DFT results

a-InGaZnO4 at a low density of 5.53 g/cm³, Zn atom (with a share of the trapped electrons; neighbours O at 1.84, 2.06 and 2.11 Å; nearest metal In at 2.43 Å; 3.86 Å from the defect) at an O vacancy holding one H (charge -1; as H on metal; the missing O was bonded to 3 In and 1 Ga; nearest metals Ga at 1.9 Å, In at 2.6 Å, In at 2.7 Å, In at 3.1 Å and Ga at 3.2 Å)
functional: LAK on r2SCAN geometries
remark: such values missed their lab check; a learned potential made the glass; metals trap two of the electrons, and in HSE06 such forms are almost never as stable as charge +1; includes a lasting rearrangement of the glass
quadrupole coupling C_Q of ⁶⁷Zn: -31.2 MHz
field-gradient asymmetry η: 0.37